crystal; space group; system; method; result
Ni2Be4C; I4/mmm; -; r2SCAN; formation energy from the elements -0.09 eV atom⁻¹
BaPdGa; P213; -; r2SCAN; total magnetic moment per atom 0.00 μB per atom
Si: silicon with 1 Pt and 3 H added, in charge state +1, structure b82d60; -; -; r2SCAN; E − E_initial -0.42 eV
KLiIr4Si4; P4/mmm; (001) surface; PBE; work function Φ 1.72 eV